Compound & Case & Method & Remark & Stable defect charge at EF − EV = 0, with EV that of a-ZrO2 [e] & Charge state of lowest formation energy at the conduction band minimum of amorphous ZrO2 [e] \\
\hline
oxygen vacancy with incorporated nitrogen near the interface between amorphous ZrO2 and the amorphous SiO2 beneath it & 1.2 Å into the amorphous ZrO2 from interface 1 & TASK & one site in one model; shallow levels aren't counted; the defect moves or rebonds away from this site; includes a wider rearrangement of the stack; a more oxidized form may be more stable & 5 & -1 \\
V_O near the a-ZrO2/a-Al2O3 interface & 0.6 Å into the amorphous ZrO2 from interface 1 & hybrid DFT (HSE06) & one site in one model; shallow levels aren't counted; a lower structure may be missing & 2 & 0.00 \\